the study of doping limits (r2SCAN, against HSE06's band edges) gives CsBiO2 in C2/c an n-type Fermi-level limit below E_C of 0.40 eV. the study of doping limits (r2SCAN, against HSE06's band edges) predicts that Sn2GeO6 in Pbcn has an n-type Fermi-level limit below E_C of -1.98 eV and a p-type pinning level E_pin − E_VBM of 1.24 eV. the study of doping limits (r2SCAN+rVV10, against HSE06's band edges) predicts that ordered In0.5Ga0.5Te in Cm has an n-type Fermi-level limit below E_C of -0.04 eV and a p-type pinning level E_pin − E_VBM of -0.12 eV. the study of doping limits (r2SCAN, against HSE06's band edges) predicts that tetragonal inverse spinel magnesium orthostannate has an n-type Fermi-level limit below E_C of 0.12 eV. the study of doping limits (r2SCAN, against HSE06's band edges) predicts that Ca3Cu4WO8 in R-3m has an n-type Fermi-level limit below E_C of 1.05 eV. the study of doping limits (r2SCAN, against HSE06's band edges) predicts that AgHgF3 in R3c has an n-type Fermi-level limit below E_C of -0.23 eV. the study of doping limits (r2SCAN, against HSE06's band edges) gives Nd2ZnO4 in P4_2/ncm an n-type Fermi-level limit below E_C of 1.47 eV. the study of doping limits (r2SCAN+rVV10, against HSE06's band edges) predicts that Ag2HgSnSe4 in Pmn2_1 has an n-type Fermi-level limit below E_C of -0.22 eV and a p-type pinning level E_pin − E_VBM of 0.17 eV. the study of doping limits (r2SCAN+rVV10, against HSE06's band edges) predicts that Li4Ca4Sb3As in P-62m has an n-type Fermi-level limit below E_C of -0.36 eV and a p-type pinning level E_pin − E_VBM of -0.55 eV. the study of doping limits (r2SCAN, against HSE06's band edges) gives ordered CdTe0.5S0.5 in Pna2_1 an n-type Fermi-level limit below E_C of -0.63 eV and a p-type pinning level E_pin − E_VBM of -0.09 eV. the study of doping limits (r2SCAN, against HSE06's band edges) predicts that Cd3SnP2Se2 in P-4m2 has an n-type Fermi-level limit below E_C of -0.54 eV. the study of doping limits (r2SCAN+rVV10, against HSE06's band edges) gives Er2GeI2 in R-3m an n-type Fermi-level limit below E_C of -1.82 eV and a p-type pinning level E_pin − E_VBM of -0.21 eV. the study of doping limits (r2SCAN+rVV10, against HSE06's band edges) predicts that ordered GeTe0.875Se0.125 in R3m has an n-type Fermi-level limit below E_C of 0.54 eV, a p-type pinning level E_pin − E_VBM of -0.48 eV and a doping limit (lesser of n-type and p-type) of -0.48 eV. the study of doping limits (r2SCAN+rVV10, against HSE06's band edges) predicts that YZnAsO in P4/nmm has an n-type Fermi-level limit below E_C of 0.88 eV and a p-type pinning level E_pin − E_VBM of -0.62 eV. the study of doping limits (r2SCAN, against HSE06's band edges) predicts that La3InS6 in P2_12_12 has an n-type Fermi-level limit below E_C of -0.38 eV and a p-type pinning level E_pin − E_VBM of 0.38 eV. the study of doping limits (r2SCAN+rVV10, against HSE06's band edges) gives MoSi2N4 in R3m an n-type Fermi-level limit below E_C of -0.89 eV, a p-type pinning level E_pin − E_VBM of -1.68 eV and a larger of the n-type and p-type doping limits of -0.89 eV.